Simulation summary

Q: What does HSE give for Ga on Mg's site next to Ga on Mg's site in MgO [Fm-3m] (charge +1, spin 1/2, about C2v symmetry, nucleus: Mg with 6 O at 2.05 to 2.13 Å, 4.32 Å from the atom with the most spin, mean of 2 alike) (remark: this charge is never the stable one)?
A: The ²⁵Mg nuclear quadrupole coupling constant is -3.13 MHz, the quadrupole asymmetry parameter is 0.50, the integrated spin magnetization in the atom's Voronoi volume is 0.009 electrons, the s-orbital spin population in the atom's PAW sphere is 0.003 electrons, the p-orbital spin population in the atom's PAW sphere is 0.001 electrons and the d-projected spin magnetization within the atom's PAW sphere is 0.001 electrons.

Task: estimate the DD-PBE0 on HSE06 geometries result for substitutional Sn next to substitutional Mg in cubic diamond (C) (charge +2, spin 1, about C3v symmetry, nucleus: Mg with 9 C at 1.82 to 2.05 Å and 1 Sn at 2.25 Å, part of the defect, 3.73 Å from the atom with the most spin) (remark: probably depends on the cell's size).
Answer: ²⁵Mg nuclear quadrupole coupling constant 5.18 MHz and integrated spin magnetization in the atom's Voronoi volume 0.029 electrons